bare monoclinic HfO2(001), Cl atom (bonded to Si; Cl-Si 2.03 Å; one of 2 alike) of intact adsorbed Si2Cl6, coverage 0.95 per nm² by HSE06 ΔSCF on r2SCAN+rVV10 geometries (remark: its lab check passed, but had no case like this; the surface is metastable, as it has a lower form; at best metastable, as a reacted form is lower) → Cl 2p3/2 BE (vs. E_vac of the adsorbate-free surface, one-point calibration to experiment) 204.90 eV